DFT results

InBO2 in R-3c, #167
functional: r²SCAN
volume: 16.2 Å³/atom

PdGe2Se2 in R-3, #148
functional: r2SCAN+rVV10
volume: 21.5 Å³/atom